{"compound": "PbGe2SiO8", "space_group": "C2, No. 5", "method": "MACE-MPA-0 (machine-learned potential)", "volume [Å³/atom]": 17}
{"compound": "MoAsI", "space_group": "Pnma, No. 62", "system": "+1% biaxial strain in the (001) plane", "method": "PBE+D3(BJ)", "volume [Å³/atom]": 22}
{"compound": "Co4Zr3Ge6", "space_group": "I4/mmm, No. 139", "method": "DFT-PBE", "formation energy [eV/atom]": -0.5}
{"compound": "Sc2InGaS6", "space_group": "Cm, No. 8", "method": "DFT-PBE", "volume [Å³/atom]": 22}